crystal  space group  functional  bulk modulus [GPa]
Sr2SH2  P-3m1, #164  DFT (PBEsol)  45
In5AlP6  Pmm2  DFT (PBEsol)  70
Ba2Sr7CaMg2  I4mm, #107  DFT (PBEsol)  14
CaMg2NBi  P4/mmm, #123  DFT (r2SCAN)  72
TaV3C4  Pm-3m, #221  BEEF-vdW  303
SrSiN2  I-42d, #122  DFT (PBEsol)  139
Be3CdZn2S6  P3m1, #156  PET-OMat-S (machine-learned potential)  72
TiVNb2O8  Immm, #71  hybrid DFT (HSE06)  243
K3Ta2PO9  P-3m1, #164  DFT (PBEsol)  211
CdHg3Zn2Te6  P3m1  DFT (PBEsol)  43
La6BiO12  R-3, #148  MACE-MPA-0 (machine-learned potential)  113
Ti5Cu3  P-4m2, #115  PET-OMat-S (machine-learned potential)  119